According to harmonic transition-state theory on optB88-vdW//rev-vdW-DF2, the reaction Rh(CH2CHCH2)(CO)2* + O* → Rh(CH2CHCH2)(CO)* + CO2* on Rh(111) precovered with 7.9 O per nm² (A = 1.01 nm²) (remark: the same calculation in rev-vdW-DF2 missed its lab check on clean surfaces' barriers; the layer rearranges into a higher form than its reference, and a lower one may exist; the search may have missed a lower arrangement of the layer; may be too fast, as any rise to the separated fragments isn't counted) has a log10 of the forward rate constant in s⁻¹ (200 °C, per site at unit coverages) of -1.1, a log10 of the forward rate constant in s⁻¹ (300 °C, per site at unit coverages) of 1.4 and a log10 of the forward rate constant in s⁻¹ (400 °C, per site at unit coverages) of 3.2. According to harmonic transition-state theory on optB88-vdW//rev-vdW-DF2, the reaction Ir(cod)(Cp)* + O* → Ir(cod)* + cyclo[CH(O)CHCHCHCH]* on Ir(211) (cod: 1,5-cyclooctadiene) (remark: the same calculation in rev-vdW-DF2 missed its lab check on barriers; an adsorbate's ring lies on the surface, and has nearly left its metal; the saddle is only one stage's, and another may be higher; the barrier may be far too high, as the path may not begin at the reactant's lowest pose; DFT didn't follow the whole path) has a log10 of the forward rate constant in s⁻¹ (200 °C, per site at unit coverages) of -15.6, a log10 of the forward rate constant in s⁻¹ (300 °C, per site at unit coverages) of -10.8 and a log10 of the forward rate constant in s⁻¹ (400 °C, per site at unit coverages) of -7.4.